DFT results

baddeleyite (zirconium oxide), (11-1) facet; r2SCAN meta-GGA; adsorption energy of whole H2 in r2SCAN: -0.13 eV